formula; space group; case; theory; remark; result
Ca2MgAsSb; Cmc21; -; MS0; doubtful: it includes the strain energy of another functional's geometry; ΔHf -1.02 eV per atom
Co-Cu-Al compound Co2Cu2Al; I4/mmm; (101) face, t_film = 8.2 Å; HSE06 hybrid DFT; doubtful: the cells may be in different spin or electronic states, so their differences needn't come from the stated change; "N(E) within ~0.2 eV of EF 0.260 states/eV per atom; near-EF spin polarization -4.27 %; largest on-site spin moment 1.932 μB"
magnesium tantalum nitride Mg2TaN3; -; (100)-oriented slab, approximately 10 Å in thickness, {11-20}-oriented in the parent hexagonal frame, cadmium in place of the outermost magnesium; DFT (PBEsol); -; "mean nearest-neighbour distance 1.986 Å; z_max − z_min of the atomic positions 8.477 Å; substituent–host NN distance in the slab 2.150 Å"
Cs2SiH6; P-3m1; (11-20) surface, 8.6 Å film; EV93; -; ionization potential 3.65 eV
cotunnite HfO2; Pnma; Ag substituting for Hf, 1 in 8; r²SCAN+D3(BJ); -; "total spin moment per cell 1 μB; largest on-site spin moment 0.272 μB"
palladium zinc boride Pd6Zn2B; Fm-3m; -; PET-MAD-S 1.6 (machine-learned potential); -; lowest optical phonon frequency at Γ (imaginary shown as negative) 24.94 cm-1
strontium silver copper phosphide Sr2AgCu3P4; C222; Au_Cu center (5-fold site), 1 of 9 replaced; MACE-MPA-0 (machine-learned potential); -; substitution energy E_sub 0.25 eV
Ga6P2As3Sb; Pmm2; neutral Vac_Ga center (site 3 of 4), 24-atom supercell, referenced to the pure elements; optB86b-vdW; doubtful: it includes the strain energy of another functional's geometry; formation energy E_f 3.05 eV